r²SCAN+U run on SrMgCo2F8 (P2/m, No. 10) finished: average cobalt spin moment with its induced spin polarisation included = 3 Bohr magnetons
r²SCAN+U run on Bi2CuMnO6 (C2/m, No. 12) finished: average copper spin moment with its induced spin polarisation included = 1 Bohr magnetons, average manganese spin moment with its induced spin polarisation included = 3 Bohr magnetons
r²SCAN+U run on DyCrTeO6 (P-31c) finished: average chromium spin moment with its induced spin polarisation included = 3 Bohr magnetons
r²SCAN run on AgBiVO5 (P-1) finished: average silver spin moment with its induced spin polarisation included = 0.79 Bohr magnetons
r²SCAN+U run on TiTaO4 (I41md, No. 109) finished: average titanium spin moment with its induced spin polarisation included = 1 Bohr magnetons
r²SCAN run on NaMnP (P4/nmm, No. 129) finished: average manganese spin moment with its induced spin polarisation included = 4.35 Bohr magnetons
r²SCAN run on Sr2GaRuO6 (Fm-3m) finished: average ruthenium spin moment with its induced spin polarisation included = 2.88 Bohr magnetons
r²SCAN+U run on PbCrReO6 (P312, No. 149) finished: average chromium spin moment with its induced spin polarisation included = 3 Bohr magnetons
r²SCAN run on CoPaO4 (P4/nbm) finished: average cobalt spin moment with its induced spin polarisation included = 3.89 Bohr magnetons
r²SCAN run on trirutile Cr2TeO6 finished: average chromium spin moment with its induced spin polarisation included = 2.93 Bohr magnetons
r²SCAN+U run on In2CrF8 (C2/m, No. 12) finished: average chromium spin moment with its induced spin polarisation included = 4 Bohr magnetons
r²SCAN run on Sr4LaZn5 (P4/mmm, No. 123) finished: average lanthanum spin moment with its induced spin polarisation included = 0.27 Bohr magnetons
r²SCAN run on Ca2AlRuO6 (C2/m, No. 12) finished: average ruthenium spin moment with its induced spin polarisation included = 2.85 Bohr magnetons
r²SCAN run on Cu3Ti4O12 (Im-3, No. 204) finished: average copper spin moment with its induced spin polarisation included = 0.33 Bohr magnetons
r²SCAN run on CuMnInSe3 (Cm, No. 8) finished: average manganese spin moment with its induced spin polarisation included = 4.93 Bohr magnetons
r²SCAN+U run on Ba2LuFeO6 (Fm-3m, No. 225) finished: average iron spin moment with its induced spin polarisation included = 3 Bohr magnetons
r²SCAN run on Li4CrReO6 (C2, No. 5) finished: average chromium spin moment with its induced spin polarisation included = 2.89 Bohr magnetons, average rhenium spin moment with its induced spin polarisation included = 1.87 Bohr magnetons
r²SCAN run on ZrV6Sn6 (P6/mmm, No. 191) finished: average vanadium spin moment with its induced spin polarisation included = 0.82 Bohr magnetons
r²SCAN+U run on Na4Fe2(PO4)3 (R-3c, No. 167) finished: average iron spin moment with its induced spin polarisation included = 4.5 Bohr magnetons
r²SCAN run on La3Fe2Ga3 (C2/m, No. 12) finished: average iron spin moment with its induced spin polarisation included = 1.77 Bohr magnetons
r²SCAN+U run on CrSO4 (Cmcm, No. 63) finished: average chromium spin moment with its induced spin polarisation included = 4 Bohr magnetons
r²SCAN+U+rVV10 run on Tl2MnF5·H2O (Cmcm, No. 63) finished: average manganese spin moment with its induced spin polarisation included = 4 Bohr magnetons
r²SCAN+U run on nickel(II) metavanadate (P-31m, No. 162) (remark: Some of its fitted couplings may be false, so none of these values can be relied on) finished: average nickel spin moment with its induced spin polarisation included = 2 Bohr magnetons
r²SCAN+U run on vanadium(III) oxyfluoride (Pnma, No. 62) finished: average vanadium spin moment with its induced spin polarisation included = 2 Bohr magnetons
r²SCAN+U run on Tl2WCl2F4 (C2/m, No. 12) finished: average tungsten spin moment with its induced spin polarisation included = 2 Bohr magnetons
r²SCAN+rVV10 run on C16H14FeN6S4 (P-1, No. 2) finished: average iron spin moment with its induced spin polarisation included = 4 Bohr magnetons
r²SCAN+U run on EuCo2Si2 (I4/mmm) finished: average europium spin moment with its induced spin polarisation included = 7.11 Bohr magnetons
r²SCAN run on HfTi2Te4 (C2/m, No. 12) finished: average titanium spin moment with its induced spin polarisation included = 0.89 Bohr magnetons
r²SCAN run on Sc4Mg5Zr4 (I4/m, No. 87) finished: average scandium spin moment with its induced spin polarisation included = 0.84 Bohr magnetons
r²SCAN run on RaGdCuS3 (Cmcm, No. 63) finished: average gadolinium spin moment with its induced spin polarisation included = 7 Bohr magnetons
r²SCAN run on CsIrTeO6 (Imma, No. 74) (remark: With all its spins parallel, the crystal lies 41 meV per spin above this order in r2SCAN, which is far more than in the model. So its spins don't follow the model, and none of these values can be relied on) finished: average iridium spin moment with its induced spin polarisation included = 1.61 Bohr magnetons
r²SCAN run on Cs2LiCrH6 (P-3m1) finished: average chromium spin moment with its induced spin polarisation included = 3 Bohr magnetons